DFT results

formula  symmetry  system  theory  work function [eV]
La2NiGaSi2  Imm2  (100) surface, 8.3 Å film  HSE03  3.3
AlIn₂Sb₃  Pmmn, no. 59  (100) face, 10.0 Å thick film  r²SCAN  4.3
Pd2Au6Al  C2/m  (100) surface, 7.0 Å film  PBEsol  5.1
GaMg  P6̄m2, no. 187  (112̄0) face, 9.5 Å thick film  HSE06  3.3
L12 Rh₃Ti  -  (111) face, 8.8 Å thick film  optB88-vdW  4.7
Ca4Ag2InGa  R-3m  (11-20) surface, 7.8 Å film  PBEsol  3.4
NpS  Fm3̄m, no. 225  (001) face, 8.1 Å thick film  MVS  2.1
L12 Ni₃Si  -  (311) face, 4.2 Å thick film  r2SCAN+rVV10  5.0